Simulation summary

HgCdTe2 (space group R3m), temperature: 300 by a constant relaxation time in r2SCAN with spin-orbit coupling → thermopower of the undoped material at 300 K -71 uV/K
ZnAlGeN3 (space group C2221), temperature: 300, mass of: Al, mass: 69.7 by Boltzmann equation in PET-MAD, on a structure that the potential relaxed and DFT didn't, with Al's mass set to 69.7 → average κL at 300 K (MLIP, BTE, one element's mass modified) 80.10 W/m-K, maximum directional κ_lat at T = 300 K from the phonon BTE with an ML potential and an artificial mass for one element 85.79 W/m-K, lowest directional κL at 300 K from the phonon Boltzmann transport equation using a machine-learning interatomic potential, with one element's mass modified 72.83 W/m-K, lattice thermal conductivity anisotropy ratio κ_max/κ_min at 300 K (BTE, machine-learned potential, one element's mass changed) 1.18, mean lattice thermal conductivity κl at 300 K from Boltzmann transport using an ML potential, with all elements monoisotopic and one assigned a different mass 88.89 W/m-K, phonon ⟨Γ/ω⟩ at 300 K (MLIP, BTE, modified mass for one element) 0.39 %
tetragonal InO (space group I4/mmm) by revTPSS → magnetization M 0.00 Bohr magnetons per atom
hexagonal NaBeP (space group P6_3/mmc) by TASK → excess of the minimum direct energy gap over Eg (DFT, TASK functional) 0.91 eV